DFT results

1. Pt₅S₄Se₅Te [P3m1]: r2SCAN+D3(BJ) density of states within about 0.4 eV of the Fermi level 0.228 states/eV per atom
2. CoTeS₂ [R3̄m]: HSE06 density of states within about 0.4 eV of the Fermi level 0.230 states/eV per atom
3. SnAu₃Ag₂ [C2]: TPSS density of states within about 0.4 eV of the Fermi level 0.293 states/eV per atom, energy of mixing from Ag5Sn and Au5Sn in the C2/m structure -34.59 meV/atom
4. Al₅Mo [P6₃22], Zr incorporated on the Mo sublattice, 1 in 8: mBEEF density of states within about 0.4 eV of the Fermi level 0.222 states/eV per atom
5. PtMo₁₂Ge₃ [Pmmm]: optB88-vdW density of states within about 0.4 eV of the Fermi level 0.548 states/eV per atom
6. MoHf₂Ba₃O₉ [P3̄m1]: LDA density of states within about 0.4 eV of the Fermi level 0.310 states/eV per atom, spin polarisation near the Fermi level 20.92 %, largest spin moment on one atom 0.910 μB
7. La3Pt2 [R-3]: vdW-DF3-opt1 density of states within about 0.4 eV of the Fermi level 0.970 states/eV per atom
8. Zr₃SSe₄Te [P3m1], neutral Se antisite on the Te site, 36-atom cell: rVV10 density of states within about 0.4 eV of the Fermi level 0.184 states/eV per atom
9. 2H-niobium disulphide, Y incorporated on the Nb sublattice, 1 in 8: GFN1-xTB (tight binding) (remark: doubtful: it relaxed to a cell whose proportions differ from the given one's by over 8%) density of states within about 0.4 eV of the Fermi level 0.919 states/eV per atom
10. L12 Ru₃Nb, La incorporated on the Nb sublattice, 1 in 8: HSE06 density of states within about 0.4 eV of the Fermi level 0.852 states/eV per atom
11. In₃Pt₂La₃ [P6̄2m], Gd incorporated on the La sublattice, 1 in 9: SCAN+rVV10 density of states within about 0.4 eV of the Fermi level 0.576 states/eV per atom, spin polarisation near the Fermi level -0.93 %, net spin moment of the cell 7.28 μB, largest spin moment on one atom 6.943 μB
12. güggenite (Cu₂MgO₃): BEEF-vdW density of states within about 0.4 eV of the Fermi level 0.361 states/eV per atom
13. Pt₃TeSe₅ [Cm]: rev-vdW-DF2 density of states within about 0.4 eV of the Fermi level 0.315 states/eV per atom
14. GaFeGe [Fddd]: HSE03 density of states within about 0.4 eV of the Fermi level 0.383 states/eV per atom, spin polarisation near the Fermi level -16.04 %, largest spin moment on one atom 2.643 μB
15. Ti6CoGa2 [P-62m]: GGA-PBEsol density of states within about 0.4 eV of the Fermi level 1.183 states/eV per atom, shear modulus (Hill average) 65.45 GPa, Young's modulus (Hill average) 169.0 GPa, elastic constant C11 228.6 GPa, elastic constant C12 105.7 GPa, elastic constant C13 85.60 GPa
16. CuNi₃ [C2/m], Cd incorporated on the Cu sublattice, 1 in 9: r²SCAN density of states within about 0.4 eV of the Fermi level 1.011 states/eV per atom, spin polarisation near the Fermi level -67.90 %, largest spin moment on one atom 0.805 μB
17. Pb₂Mo₆Nb₆SiGe [R3]: r²SCAN density of states within about 0.4 eV of the Fermi level 0.439 states/eV per atom, energy of mixing from Nb3Mo3PbGe and Nb3Mo3PbSi in the R3 structure -0.824 meV/atom
18. LaNi3Si2 [P63/mmc]: OFR2 density of states within about 0.4 eV of the Fermi level 0.640 states/eV per atom
19. Nb₂Ta₃TiC₃ [P3m1], W incorporated on the Ta sublattice (site 1 of 3), 1 in 12: r²SCAN density of states within about 0.4 eV of the Fermi level 0.425 states/eV per atom
20. Au12Ag3Zn [P4/mmm]: r²SCAN density of states within about 0.4 eV of the Fermi level 0.274 states/eV per atom
21. Nb2GaC MAX phase [P63/mmc], Si substituting for C, 1 in 8: HSE06 density of states within about 0.4 eV of the Fermi level 0.355 states/eV per atom
22. InZn₃Ag₄Sr₂ [P4̄m2], neutral Zn antisite on the Ag site (site 2 of 3), 30-atom cell: OFR2 density of states within about 0.4 eV of the Fermi level 0.476 states/eV per atom
23. Cu₂PtAgIr₈ [Imm2]: r²SCAN density of states within about 0.4 eV of the Fermi level 1.161 states/eV per atom, energy of mixing from Ir4AgCu and Ir4PtCu in the Amm2 structure -0.040 meV/atom
24. Rh₇Ru [Fm3̄m]: TASK density of states within about 0.4 eV of the Fermi level 1.250 states/eV per atom
25. Cu3NiTe4 [P-43m]: AM05 density of states within about 0.4 eV of the Fermi level 0.720 states/eV per atom
26. L10 PtCo [P4/mmm], As incorporated on the Pt sublattice, 1 in 16: GGA-PBEsol density of states within about 0.4 eV of the Fermi level 1.185 states/eV per atom, spin polarisation near the Fermi level -56.22 %, net spin moment of the cell 34.26 μB, largest spin moment on one atom 1.857 μB
27. Y₄AsSe₃ [Pm3̄m], Gd incorporated on the Y sublattice (next to 2 As and 4 Se), 1 in 16: GGA-PBEsol density of states within about 0.4 eV of the Fermi level 0.525 states/eV per atom, spin polarisation near the Fermi level -19.21 %, net spin moment of the cell 6.682 μB, largest spin moment on one atom 6.856 μB
28. ZnNi₄U [F4̄3m], In incorporated on the Zn sublattice, 1 in 4: GGA-PBEsol density of states within about 0.4 eV of the Fermi level 1.508 states/eV per atom
29. Ni₄PdTi [F4̄3m], neutral Pd vacancy defect, 24-atom cell: r²SCAN density of states within about 0.4 eV of the Fermi level 0.967 states/eV per atom
30. NiCo₇B₈ [Pm], neutral Co vacancy defect (site 6 of 7), 32-atom cell: LDA density of states within about 0.4 eV of the Fermi level 0.376 states/eV per atom
31. Au₅Pt₅Ba₂ [Pmmm], Hg incorporated on the Au sublattice (next to 2 Au and 4 Pt), 10% Hg: HSE06 density of states within about 0.4 eV of the Fermi level 0.278 states/eV per atom
32. SnIn₂GeTe₄ [P2/m], Sb incorporated on the Ge sublattice, 1 in 4: GGA-PBEsol density of states within about 0.4 eV of the Fermi level 0.407 states/eV per atom